Computed values

We ran OFR2 on AuHf3N (Pm-3m, no. 221) (-1% isotropic strain within the (110) plane) and found that its density of states within about 0.2 eV of the Fermi level is 0.525 states/eV per atom, its energy relative to the unstrained cell is 3.323 meV/atom and its mean in-plane stress, positive in tension is -3.257 GPa.
We ran LDA on Ga4ScHfLa2 (P4/mmm, no. 123) and found that its density of states within about 0.2 eV of the Fermi level is 0.685 states/eV per atom.
We ran TASK on IrPtCuAl6 (P4mm) and found that its density of states within about 0.2 eV of the Fermi level is 0.336 states/eV per atom.
We ran PBEsol on CuRu2Co (P4/mmm, no. 123) and found that its density of states within about 0.2 eV of the Fermi level is 1.213 states/eV per atom, its mean Fermi velocity is 3.246 10⁵ m/s, its spin polarisation near the Fermi level is -13.08 %, its shear modulus (Hill average) is 119.1 GPa, its Young's modulus (Hill average) is 310.6 GPa and its elastic constant C11 is 409.3 GPa.
We ran SG4 on PbHgCu2S2Te2 (Fmm2, no. 42) and found that its density of states within about 0.2 eV of the Fermi level is 0.410 states/eV per atom.
When Pt2HfSe4Te2 (Cm, no. 8) (+2% equibiaxial strain in (001), other strain components zero) is calculated with LDA, the density of states within about 0.2 eV of the Fermi level is 0.181 states/eV per atom.
When Si4CSn3 (R3m, no. 160) (at 1 GPa) is calculated with MS1, the density of states within about 0.2 eV of the Fermi level is 0.099 states/eV per atom.
When BiPd6Ta (P4/mmm, no. 123) is calculated with HSE06, the density of states within about 0.2 eV of the Fermi level is 0.489 states/eV per atom.
When SnV (I4/mmm, no. 139) is calculated with WC, the density of states within about 0.2 eV of the Fermi level is 0.821 states/eV per atom and the mean Fermi velocity is 2.951 10⁵ m/s.
When HfTi2C2 (P63/mmc) is calculated with PBEsol, the density of states within about 0.2 eV of the Fermi level is 0.409 states/eV per atom.
We ran r2SCAN+SOC on CuIr3Zr2Si4 (P-4m2, no. 115) (+1% isotropic strain within the (001) plane) and found that its density of states within about 0.2 eV of the Fermi level is 0.388 states/eV per atom.
When PtScSi (I4_1md, no. 109) is calculated with PBEsol, the density of states within about 0.2 eV of the Fermi level is 0.625 states/eV per atom.